First-principles data

Task: estimate the DD-PBE0 on HSE06 geometries result for C on O's site next to Sc on Hf's site in monoclinic HfO2 (P21/c) (charge +1, spin 1, on the O site with 3 Hf at a mean 2.08 Å, about C1 symmetry, nucleus: Sc with 6 O at 2.06 to 2.19 Å and 1 C at 2.31 Å, part of the defect, 2.31 Å from the atom with the most spin) (remark: the ground state is unsure).
Answer: site spin magnetisation (Voronoi-cell integration) 0.100 electrons